DFT results

Crystal & Space group & System & Method & Formation energy for E$_F$ in the middle of the band gap [eV] \\
\hline
Ag$_2$MgSiS$_4$ & No. 82 & antisite Mg on the Si sublattice (Mg$_\text{Si}$), growth conditions giving the lowest defect formation energy & r2SCAN with HSE06 band edges & 1.66 \\